DFT results

| Compound | Symmetry | Functional | CIE 1976 lightness | CIELAB red-green coordinate a* | CIELAB b* | CIELAB chroma C* |
|---|---|---|---|---|---|---|
| Ca-Ag-Ga compound Ca₂Ag₆Ga₃ | P6̄2m | DFT (r2SCAN) | 89 | -1 | 3 | 4 |
| calcium palladium boride (Ca₃Pd₇B₂) | R3̄m | DFT (r2SCAN) | 80 | -2 | 6 | 7 |
| Ag5BiS6 | C2/m | DFT (r2SCAN) | 69 | 11 | 15 | 19 |
| Ba2MgPt4Sn3 | P-4m2 | DFT (r2SCAN) | 79 | -2 | 15 | 15 |
| Ca-Ag-Zn compound Ca₂Ag₅Zn₄ | Immm | DFT (r2SCAN) | 90 | -2 | 6 | 6 |
| scandium tantalum phosphide (ScTaP) | Pnma | DFT (r2SCAN) | 76 | 1 | 5 | 5 |
| Ti-Nb-Sn compound Ti₄Nb₃Sn | P4/mmm | DFT (r2SCAN) | 79 | 2 | 5 | 5 |
| zirconium rhodium arsenide (Zr₆RhAs₂) | P6̄2m | DFT (r2SCAN) | 79 | -2 | 4 | 5 |
| Y2Ga2GeSi | Amm2 | DFT (r2SCAN) | 80 | 2 | -1 | 2 |
| yttrium nickel carbide (Y₂NiC₄) | Ibam | DFT (r2SCAN) | 70 | 0.00 | 1 | 1 |
| Ba-Au-In compound Ba₄Au₃In | Pmm2 | DFT (r2SCAN) | 74 | 0.00 | 16 | 16 |
| La-Mg compound LaMg₁₅ | P6̄m2 | DFT (r2SCAN) | 93 | 0.00 | -1 | 1 |
| Cu-Zn-In compound Cu₆Zn₅In | Cmmm | DFT (r2SCAN) | 75 | 10 | -6 | 12 |
| barium hafnium selenide (BaHfSe₃) | P6₃/mmc | r2SCAN+rVV10 | 59 | -1 | -8 | 8 |
| Ba-Pt-Au-Al compound Ba₂PtAuAl₄ | Amm2 | DFT (r2SCAN) | 73 | 4 | 7 | 8 |
| lanthanum zirconium antimonide (LaZrSb₂) | R3̄m | r2SCAN+rVV10 | 70 | 1 | -1 | 1 |
| Y-Au-Zn compound YAuZn₄ | P6̄m2 | DFT (r2SCAN) | 77 | 4 | -1 | 4 |
| K4NaZn3F12 | Im-3m | DFT (r2SCAN) | 19 | 1 | -12 | 12 |
| LaTaSe3 | C2/m | DFT (r2SCAN) | 63 | -2 | -1 | 2 |
| Y-Co-Cu-Al compound Y₂CoCuAl₄ | Amm2 | DFT (r2SCAN) | 78 | 0.00 | 1 | 1 |
| V-Mn-Al compound VMnAl | P4/nmm | DFT (r2SCAN) | 78 | 1 | -2 | 2 |
| tantalum nickel germanide (Ta₂NiGe) | P1̄ | DFT (r2SCAN) | 76 | 2 | 2 | 3 |
| Sr-Ti-Rh compound SrTiRh | P4/nmm | DFT (r2SCAN) | 74 | -1 | 4 | 4 |
| Ti-Pt-Au compound Ti₂Pt₂Au | P4/mbm | DFT (r2SCAN) | 78 | -3 | 8 | 9 |
| ruthenium silicide (Ru₂Si) | C2/m | DFT (r2SCAN) | 82 | 0.00 | -2 | 2 |
| titanium gallium nitride (Ti₂GaN) | R3m | DFT (r2SCAN) | 75 | 0.00 | -1 | 1 |
| Ti3IrS6 | R-3 | DFT (r2SCAN) | 66 | 7 | 5 | 9 |
| Y-Pd-Cu-Ga compound Y₂PdCu₄Ga₃ | P4̄m2 | DFT (r2SCAN) | 83 | 5 | 15 | 16 |
| Bi2 Cu2 O4 Se2 Y1 | I4/mmm | DFT (r2SCAN) | 56 | -2 | 0.00 | 2 |
| W-Pt compound WPt | Pmma | DFT (r2SCAN) | 77 | 3 | 1 | 3 |
| ordered RhGa₀.₅Al₀.₅ | P4/mmm | DFT (r2SCAN) | 71 | 3 | -2 | 4 |
| Ba-Ag-In compound Ba₂Ag₅In₅ | Pmmm | DFT (r2SCAN) | 85 | -2 | 4 | 5 |